When an oxygen–vacancy defect pair (O(N)–V(B)) in zinc blende BN (charge +1, spin 3/2, about C3v symmetry, nucleus: B with 4 N at 1.56 Å, 3.82 Å from the atom with the most spin, mean of 6 alike) is calculated with DFT-HSE06 (remark: a state with opposed spins is lower; not HSE06's ground state; in a test radical the isotropic part was over 25% off the all-electron value), the isotropic component of the boron-11 hyperfine interaction is 0.77 MHz and the axial part b of the boron-11 hyperfine tensor (where A∥ = a + 2b) is 0.39 MHz.